| Crystal | System | Theory | Remark | Result |
|---|---|---|---|---|
| low-cristobalite SiO2(101) covered with OCH3 at an areal density of 4.9 nm⁻² | surface O atom (bonded to H and Si; donating an H bond to N; 1.2 Å below the adsorbate-free surface's top heavy atom) beside reacted NH3 (split into CH5N (with CH3 from the slab, with no bond to the surface) and H (on O)), coverage 0.61 per nm² | HSE06 ΔSCF on r2SCAN+rVV10 geometries | its lab check passed, but had no case like this; other products may be lower | O 1s BE (vs. E_vac of the adsorbate-free surface, one-point calibration to experiment) 536.00 eV; ΔBE(O 1s) vs. the substrate peak -0.80 eV |
| hydroxylated monoclinic HfO2(001), with 7.6 bridging OH per nm² | surface O atom (bonded to H, O and Hf; accepting an H bond from O; 0.8 Å above the adsorbate-free surface's top heavy atom) beside reacted XeF2 (split into Xe (with no bond to the surface) and 2 × F (on Hf)), coverage 0.95 per nm² | r2SCAN ΔSCF on r2SCAN+rVV10 geometries | its lab check passed, but had no case like this; other products may be lower; less sure, as electrons probably drifted into a level that the hole pulls down | O 1s BE (vs. E_vac of the adsorbate-free surface, one-point calibration to experiment) 539.79 eV; ΔBE(O 1s) vs. the substrate peak 4.49 eV; core-hole screening contribution to the O 1s BE shift relative to the substrate signal 0.57 eV |